Computed values

HSE03 predicts that a nanosheet of 2H-tin disulfide (P-3m1, trigonal) (1-layer-thick film) has a calculated minimum vertical band gap of 2.494 eV. Experimentally, bulk SnS2 (CdI2 type (C6), P-3m1) has a smallest direct gap of 2.88 eV (direct transition, optical absorption).
PBE0@PBE gives cesium rubidium platinum sulfide (CsRbPt3S4) (Fmm2, orthorhombic) a calculated energy band gap of 3.31 eV.